HSE gives chlorine on a lattice site in diamond (C) (charge -1, spin 1, about C2v symmetry) (remark: such values missed their lab check; not corrected for spin contamination) a D$_{SS}$ of 4084 MHz and a magnitude of the zero-field splitting parameter E (spin-spin contribution only) of 704 MHz.

PBEsol on HSE06 geometries gives N on O's site next to N on O's site in monoclinic HfO2 [P21/c] (charge +2, spin 1, on the O site with 3 Hf at a mean 2.08 Å and the O site with 3 Hf at a mean 2.08 Å, about C1 symmetry) (remark: such values missed their lab check; not corrected for spin contamination; values under 150 MHz may be the supercell's) a D$_{SS}$ of 15100 MHz and a magnitude of the zero-field splitting parameter E (spin-spin contribution only) of 88 MHz.

r²SCAN on HSE06 geometries gives carbon substituting for oxygen in alpha-Al$_2$O$_3$ [R$\bar{3}$c] (charge 0, spin 1, about C2 symmetry) (remark: such values missed their lab check; not corrected for spin contamination; values under 150 MHz may be the supercell's) a D$_{SS}$ of 21836 MHz and a magnitude of the zero-field splitting parameter E (spin-spin contribution only) of 148 MHz.

DD-PBE0 on HSE06 geometries gives a boron monovacancy in hexagonal BN (at the measured lattice, charge -1, spin 1, about D3h symmetry) (remark: such values missed their lab check; not corrected for spin contamination) a D$_{SS}$ of 2677 MHz and a magnitude of the zero-field splitting parameter E (spin-spin contribution only) of 0.00 MHz.

DD-PBE0 on HSE06 geometries predicts that nitrogen substituting for oxygen in alpha-quartz SiO$_2$ (charge +1, spin 1, about C1 symmetry) (remark: such values missed their lab check; HSE06, which gave the structure, may spread the hole too far; not corrected for spin contamination) has a D$_{SS}$ of 53616 MHz and a magnitude of the zero-field splitting parameter E (spin-spin contribution only) of 288 MHz.

PBEsol on HSE06 geometries gives the complex formed by nitrogen substituting for oxygen and an indium monovacancy in monoclinic ZnGaInO$_4$ [P2/m] (Ga and Zn ordered in rows, charge 0, spin 1, on the In site with 6 O at a mean 2.19 Å and the O site with 1 Ga and 3 In at a mean 2.15 Å, about C1 symmetry) (remark: such values missed their lab check; not corrected for spin contamination; values under 150 MHz may be the supercell's) a D$_{SS}$ of 26511 MHz and a magnitude of the zero-field splitting parameter E (spin-spin contribution only) of 112 MHz.

DD-PBE0 on HSE06 geometries gives the complex formed by oxygen substituting for carbon and a silicon monovacancy in 4H-SiC (4H polytype, charge 0, spin 1, on the hexagonal site of C and the quasi-cubic site of Si, about Cs symmetry) (remark: such values missed their lab check; not corrected for spin contamination) a D$_{SS}$ of 1724 MHz and a magnitude of the zero-field splitting parameter E (spin-spin contribution only) of 244 MHz.

PBEsol on HSE06 geometries gives N on O's site next to a vacancy of Zn in wurtzite ZnO [P63mc] (charge +1, spin 1, about C1 symmetry) (remark: such values missed their lab check; not corrected for spin contamination) a D$_{SS}$ of 27712 MHz and a magnitude of the zero-field splitting parameter E (spin-spin contribution only) of 190 MHz.